Task: estimate the DFT-PBEsol result for La6In2GaGe [F222] (remark: doubtful: the cell and its end members may not have kept one structure).
Answer: mixing enthalpy with respect to Fmmm La3InGa and Fmmm La3InGe -3.04 meV per atom